Calculations on BaMnSO (space group P21/m) (-1% biaxial strain in the (010) plane) with HSE06 yield a calculated energy gap of 3.13 eV.